| compound | case | method | remark | electron affinity [eV] |
|---|---|---|---|---|
| BiSbSe3 | nanosheet, bilayer, one layer rotated by 180°, Se directly above Sb | vdW-DF-C09 | doubtful | 4.96 |
| ZrSeTe | sheet, two layers, parallel, Te over Se | PBE | doubtful | 5.10 |